Calculated properties

| Formula | Space group | System | Method | Average volume per atom [Å³ per atom] |
|---|---|---|---|---|
| Sn3SeTe2 | C2/c | - | r2SCAN meta-GGA | 30.6 |
| ZrTi2GeO8 | Cm | pressure: 2.5 GPa | r2SCAN meta-GGA | 11.8 |
| C8H12S4 | P-1 | pressure: 1 GPa | r²SCAN+D3(BJ) | 10.2 |
| Eu4Sb2O | I4/mmm | (001)-plane biaxial strain: +2.4% | DFT (PBEsol) | 27.7 |